Compound; Space group; Functional; Result
Fr₈Br₄Cl₃; C2/m, #12; r2SCAN+rVV10; "mean Bader basin volume (Fr) 50.1 Å³; mean Bader basin volume (Br) 47.8 Å³; mean Bader basin volume (Cl) 41.9 Å³"
Mn₃Fe₉Co; P1, #1; r²SCAN; "mean Bader basin volume (Mn) 12.1 Å³; mean Bader basin volume (Fe) 12.0 Å³; mean Bader basin volume (Co) 11.9 Å³"
C14H15NO2S2; P21; HSE06; calculated band gap 4.6 eV
C₁₂H₇CuF₅N; P1̄, #2; r2SCAN+rVV10; "electron mass (at 11° from b) 1.7 m_e; electron mass (at 16° from [10−1]) 3.3 m_e; electron mass (at 31° from [101]) 8.3 m_e"